Computed values

Formula  Symmetry  Case  Functional  Remark  Result  lab value
alpha-ZrSi  Pnma  (001) surface, 5.3 Å film  DFT (r2SCAN)  -  vacuum work function 4.0 eV  -
CsInMoO$_{8}$W  P3m1  V$_\text{O}^{0}$ (site 4 of 4), 36-atom cell  DFT-PBE  -  maximum host-atom displacement 0.896 Å  -
cubic rhenium trioxide  -  W$_\text{Re}$, 1 in 8  PET-MAD-S 1.6 (machine-learned potential)  -  energy of substitution -2.0 eV  -
sodium phosphide  Immm  -  PET-MAD-S 1.6 (machine-learned potential)  -  Hill-averaged shear modulus G$_{H}$ 17.07 GPa; VRH Young's modulus 42.55 GPa; Poisson's ratio (Voigt–Reuss–Hill average) 0.247; longitudinal sound velocity v$_{l}$ (polycrystalline) 5.009 km/s; transverse wave speed c$_{T}$ in a polycrystalline solid 2.905 km/s; elastic Debye temperature θ$_{D}$ 350.6 K  -
CsRbO2  Imm2  -  DFT-PBEsol  -  atomic volume 24 Å^3/atom  -
SSeW  Pm  V$_\text{Se}^{0}$ (site 2 of 4), 24-atom cell, from the pure elements  PBE+D3(BJ)  -  formation energy 3.1 eV  -
ordered Ga$_{0.75}$Al$_{0.25}$P$_{0.5}$As$_{0.5}$(0 1 0) surface  Cm  7.9 Å film  DFT-PBEsol  -  surface energy γ 0.8 J/m2  -
fluorite-type lanthanum dihydride  -  -  DFT-PBEsol  -  DOS near E$_{F}$ (about ±0.2 eV) 0.319 states/eV per atom; average band velocity magnitude at E$_{F}$ 5.061 10⁵ m/s  -
CMo$_{2}$NTi$_{2}$(1 0 0) surface  Imm2  4.2 Å film  SevenNet-0 (machine-learned potential)  -  surface energy γ 1.9 J/m2  -
CuO$_{4}$Sr$_{2}$(0 0 1) surface  I4/mmm  18.3 Å film  PBEsol+D3  -  DOS near E$_{F}$ (about ±0.2 eV) 0.649 states/eV per atom  -
HfO$_{4}$Sn(1 1 0) surface  I4$_{1}$md  9.6 Å film  DFT-PBEsol  -  ionization energy 7.9 eV  -
rock-salt indium monoselenide(1 1 0) surface  Fm$\bar{3}$m  4.2 Å film  PW91  -  DOS near E$_{F}$ (about ±0.2 eV) 0.520 states/eV per atom  -
In2Al3Sb2As3  Cm  Te substituting for Sb (next to 1 Al and 3 In), 1 in 6  DFT (r2SCAN)  -  a 7.439 Å; b-axis length 4.281 Å; c 17.66 Å; average bond length at the dopant site (4 nearest neighbors) 2.827 Å; lattice volume change on a per-atom basis 0.977 %  -
Rh2O3(II)-type indium sesquioxide(1 0 0) surface  -  16.0 Å film  HSE06@PBE  -  calculated lowest direct bandgap 2.184 eV  bulk In2O3 (bixbyite, Ia-3): band gap = 2.9 eV (direct)
CdInAlO4  R3m  -  PBE0@PBE  -  calculated largest spacing between adjacent energy levels near the Fermi level 3.151 eV; calculated HOMO-LUMO gap 3.151 eV  -
aluminum arsenide  -  (110) film, about 14 Å thick, with Sb for the outermost As  DFT (r2SCAN)  -  conduction band minimum below the vacuum level 4.4 eV  -
germanium(II) oxide  P4/nmm  V$_\text{Ge}^{0}$, 32-atom cell, Ge-rich  SevenNet-0 (machine-learned potential)  doubtful: it includes the strain energy of another functional's geometry  formation energy -0.2 eV  -
GeMgO$_{6}$Ti$_{2}$  R3  -  DFT-PBEsol  -  enthalpy of formation -2.7 eV/atom  -
ordered Al$_{0.75}$Ga$_{0.25}$As  P$\bar{4}$3m  -  DFT-PBEsol  -  B$_{0}$ 72 GPa  -
GeSSe  C2  Ge$_\text{S}^{0}$, 36-atom cell  DFT-PBEsol  -  average outward displacement of the defect's nearest neighbors -0.203 Å; maximum host-atom displacement 0.588 Å  -
Mg3P2  Pn-3m  (111) surface, 13.8 Å film  DFT-PBEsol  -  surface energy γ 0.4 J/m2  -
Bh CoPt  -  -  MEAM (force field)  -  lowest zone-centre optic mode frequency (negative when imaginary) 130.3 cm-1  -
TiV3O8  Cmmm  -  DFT (LDA)  -  DOS near E$_{F}$ (about ±0.4 eV) 0.531 states/eV per atom; degree of spin polarisation around E$_{F}$ 66.75 %; maximum local spin moment 0.769 μ_B  -
BiIn$_{2}$Sb(11$\bar{2}$0) surface  R3m  7.2 Å film  hybrid DFT (HSE06)  -  conduction band minimum below the vacuum level 4.0 eV  -